Computed values

substitutional C on the Si site near the SiO2/4H-SiC(11-20) interface, 2.3 Å into the 4H-SiC from interface 1, at a site bonded to 4 C by r2SCAN meta-GGA (remark: one site in one model; one charge is only metastable; the same calculation in HSE06 missed its lab check) => thermodynamic charge-state transition energy (+1/0) measured from the valence band top of 4H-SiC -0.51 eV
amorphous In-Zn oxide (In:Zn = 5:1), O atom (bonded to 4 In; 2.39 Å from the defect) at an O vacancy with one H 2.3 Å away (charge -1; as H on metal; the missing O was bonded to 1 In and 2 Zn; the metals nearest to the vacant site are Zn at 1.5 Å, Zn at 1.6 Å, In at 1.8 Å, In at 3.0 Å and In at 3.7 Å) by r2SCAN meta-GGA (remark: such values missed their lab check; a learned potential made the glass; it may ionize in a larger cell; metals trap two of the electrons, and in HSE06 such forms are almost never as stable as charge +1) => ¹⁷O C_Q 2.93 MHz, asymmetry η_Q of the quadrupole coupling tensor 0.25
β-Ga2O3 (C2/m, no. 12), Zn_Ga–F_O center, in its lowest form at each charge by HSE06 hybrid DFT (remark: not checked against measurements) => trace of the relaxation volume tensor for q = +1, E_F at the VBM 4.9 Å3, charge-state +1 relaxation volume, Fermi level pinned to the conduction band edge 12.3 Å3
amorphous Al3O3N, one Kr atom, at one cell's bottleneck, centred 1.16 Å from the nearest atom of the undisturbed glass, closest contact Kr to Al 2.45 Å by r2SCAN+rVV10 (remark: a learned potential made the glass; bonds of the glass change; the gas only turns or shifts at the saddle; a lower path may be missing) => hopping distance for the barrier crossing 0.6 Å, maximum displacement of any glass atom between the initial and final states of the hop 1.3 Å, diffusion barrier of that individual hop from its less stable site, with coarser settings 0.00 eV, diffusion barrier of that individual hop from its more stable site, with coarser settings 1.20 eV
Ni54Al36N10 with an amorphous structure, melt-quenched, begun with parallel moments by LDA on PBEsol geometries (remark: a learned potential made the glass) => electronic DOS N(ε_F) per atom 0.54 states/(eV atom)
m-ZrO2, F_O–Cl_O center, charge -1, spin 1/2, on the O site with 3 Zr at a mean 2.09 Å and the O site with 3 Zr at a mean 2.09 Å, about C1 symmetry, nucleus: Zr with 5 O at 2.11 to 2.27 Å, 1 F at 2.35 Å and 1 Cl at 2.41 Å, 4.52 Å from the atom with the most spin by HSE06 hybrid DFT (remark: hardly checked against measurements for such a metal; this charge is never the stable one; much of the isotropic part may be the PAW potential's error; the isotropic part is numerically unsure by about 3 MHz; the orbital term is left out, and may be large; the isotropic part lacks core polarization) => isotropic hyperfine parameter a for zirconium-91 -7.07 MHz
Ru self-diffusion along the coincidence interface of Ru(0001) with Al-terminated α-Al2O3(0001), matched at 3:1 surface cells, rotated by 30°, Al2O3 strained by -1.6% and -1.6% by r2SCAN meta-GGA (remark: this method missed its lab check; an idealized interface; not relaxed in its magnetic state; the cell's two interfaces act on each other across the thin layer) => V_Ru migration barrier along [2-1-10] 2.30 eV, V_Ru migration barrier along [01-10] 2.30 eV
clean germanium (001) surface with a 2×1 reconstruction, reaction Si3H8(g) → SiH(SiH3)2* + H* (dissociative adsorption; SiH(SiH3)2 goes to the Sn atom and H to the Ge atom) at neighbouring atoms of two dimers in one row (bare Ge and bare Sn), 2.56 nm² cell by r2SCAN+rVV10 (remark: not checked against measurements; a state with two lone dangling bonds may have a lower, spin-polarized form) => energy change on going from the separated reactants to the product -1.50 eV
cleavage of the Ge–Si bond by HF in water for the Ge(OH)F2-SiH3 cluster model of SiGe, 3 further explicit waters, etchant at 1 mol/L, associative path by PBE0-D3(BJ)/SMD//B3LYP-D4 (remark: this method missed its lab check; the change with temperature is unreliable; ωB97M-V's barriers for Ge and SiGe are far above those from measured etch rates) => log10 of the reaction rate per bond in 1/s from the Eyring equation at 80 °C with 1 M etchant -16.5
zinc-blende GeSi (F-43m), interstitial B, ordered model, charge +1 by r2SCAN + T-matrix (remark: not checked against measurements; the real, disordered material conducts heat much less well) => lowest frequency of resonant phonon scattering, identified from phase shifts, sharp or broad 3.6 THz
zinc blende GaSb (F-43m, no. 216), Sr_Ga by HSE06 hybrid DFT (remark: a charge may not be stable; not checked against measurements) => maximum stable charge state 1 e
(110) face of bare tantalum, ordered monolayer of the carboxylic acid C13H23F3O2 (R-COOH → RCOO* + ½ H2, R = 12,12,12-trifluorododecyl) by r2SCAN+rVV10 on rev-vdW-DF2 geometries (remark: this kind of calculation missed its lab check; at one density or more, a carboxylate has bent over, and binds through its carbon too) => most favourable monolayer density in terms of energy per molecule (of 3.26, 3.72 and 4.35) 3.26 molecules/nm²
0.25 ML O(hcp)/Ru(0001)-(2×2), O atom (bonded to C and Si) of intact adsorbed Si(nPr)(OMe)3, coverage 0.57 per nm² by r2SCAN on r2SCAN+rVV10 geometries => Bader atomic charge q(O) in the electronic ground state -1.39 e, O Bader charge (core-hole state, incl. hole charge) -0.79 e, adsorbate Bader electron gain in the core-hole state (overstates charge transfer) 0.26
amorphous Ga-Zn-O with Ga:Zn = 2:1, O atom (of a hydroxyl; neighbours Ga at 1.84 Å (which has 4 O), Zn at 1.89 Å (4 O); H at 0.987 Å; 0.99 Å from the defect) at interstitial H (charge +1; as a hydroxyl; nearest metals Zn at 2.4 Å, Ga at 2.5 Å, Ga at 2.8 Å, Ga at 2.8 Å and Ga at 2.9 Å), 1 eV broadening, energy scale calibrated to ZnO's measured peak by r2SCAN with a full core hole (remark: not checked against measurements; a learned potential made the glass; includes a lasting rearrangement of the glass) => cross section at the 1st of 2 maxima in the O K-edge NEXAFS spectrum 1.30 Mb, O K-edge XAS peak cross-section (peak 2 of 2) 1.45 Mb
amorphous multicomponent oxide with In, Ga and Zn cations in a mole ratio of 3:2:1, In atom (bonded to 6 O; 3.89 Å from the defect) at an O vacancy (charge +2; the missing O was bonded to 1 Ga and 3 Zn; nearest metals Zn at 2.4 Å, Zn at 2.5 Å, Zn at 2.6 Å, Ga at 2.7 Å and In at 3.1 Å) by HSE06 on r2SCAN geometries (remark: such values missed their lab check, which had only other elements; a learned potential made the glass) => quadrupole coupling constant C_Q of ¹¹⁵In 226 MHz
adsorbed bismuth cluster of 6 atoms on clean TaC(100), unreacted with the surface by DFT (PBEsol) (remark: the same calculation in r2SCAN+rVV10 missed its lab check) => heaped or upright form energy, taken relative to the flat-lying form -0.35 eV
amorphous multicomponent oxide with In, Ga and Zn cations in a mole ratio of 1:2:1, H atom (of a hydroxyl; nearest O at 0.969 and 1.94 Å; its O has Ga at 1.88 Å (which has 5 O), Ga at 1.98 Å (5 O)) at interstitial H (charge -1; as a hydroxyl; nearest metals Ga at 2.3 Å, Ga at 2.3 Å, Zn at 2.8 Å, Zn at 3.0 Å and In at 3.0 Å) by HSE06 on r2SCAN geometries (remark: such values missed their lab check, which had only other elements; a learned potential made the glass; metals trap two of the electrons, and in HSE06 such forms are almost never as stable as charge +1; includes a lasting rearrangement of the glass) => ²H quadrupole coupling constant C_Q 0.283 MHz, asymmetry η_Q of the quadrupole coupling tensor 0.07
InP (F-43m), Be on In's site at the perfect screw dislocation, Burgers vector 1/2⟨110⟩, line along ⟨110⟩, core structure: glide set, reconstructed with a double period, one defect per 16.7 Å of line by HSE06 on r2SCAN geometries (remark: the same calculation in r2SCAN missed its lab check in Si) => dislocation binding energy for a Fermi level 0.55 eV above the valence band maximum, positive if attractive 1.09 eV, dislocation binding energy for a Fermi level 1.25 eV above the valence band maximum, positive if attractive 0.22 eV
amorphous HfO2 with 6.7 F atoms/nm², F atom (bonded to C; one of 6 alike) of intact adsorbed hexafluoroacetylacetone (enol), coverage 0.84 per nm² by r2SCAN+rVV10 (remark: one small patch, and a learned potential made the glass; the surface is metastable, as it has a lower form; a bond of the surface opens) => bond distance R(F–C) 1.33 Å, height z (z = 0 at the top heavy atom of the adsorbate-free surface) 0.3 Å
SiH3 on Co/Si-terminated CoSi(100) + 3.2 Me-amd/nm² precoverage, 1.56 nm² cell, Me-amd: N,N'-dimethylacetamidinate by rev-vdW-DF2 (remark: the layer has a lower arrangement that the search missed) => net atoms-in-molecules (AIM) charge of the adsorbate -0.16 e, ΔΦ_ads 0.30 eV, upper end of the adsorbate's harmonic vibrational spectrum 2073 1/cm
the reaction MoO2Br2* → MoO2Br* + Br* on Si-terminated Mo3Si(110) precovered with 14.8 H per nm², 1.35 nm² cell by RPBE//rev-vdW-DF2 (remark: the layer rearranges into a higher form than its reference, and a lower one may exist; the barrier may be too high, as the path starts above the reactants' lowest state) => activation energy (E_a) relative to the adsorbed reactant state 1.14 eV
reaction Al(N(CH3)2)2(EtCp)* → Al(N(CH3)2)2* + (EtCp)* on Al-terminated Ni2Al3(10-11) by rev-vdW-DF2 => length of the breaking Al-C bond in the transition state 2.84 Å, ν‡ (magnitude of the imaginary frequency, fixed slab) 55 1/cm, q_ads(TS), net Bader charge -2.04 e, change in forward activation energy on including zero-point energy -0.03 eV
adsorbed AlH(CH3) → adsorbed Al(CH3) + adsorbed H on θ-CuAl2(101) with Al/Cu termination by optB88-vdW//rev-vdW-DF2 (remark: this method puts whole depositions too far uphill) => energy of reaction with all species adsorbed separately -0.05 eV
amorphous multicomponent oxide with In, Ga and Zn cations in a mole ratio of 2:1:2, H on metal at an O vacancy holding two H (charge +2) by HSE06 on r2SCAN geometries (remark: such values missed their lab check, which had only other elements; a learned potential made the glass; some sites aren't minima in HSE06; some sites include a lasting rearrangement of the glass) => ²H nuclear quadrupole coupling constant C_Q (mean absolute value, 7 sites) 0.056 MHz, smallest absolute ²H quadrupole coupling constant C_Q among 7 sites 0.031 MHz, unsigned quadrupolar coupling C_Q of the ²H nucleus, greatest value among 7 sites 0.076 MHz, 1σ dispersion in the magnitude of C_Q (e²qQ/h) for ²H over 7 sites 0.017 MHz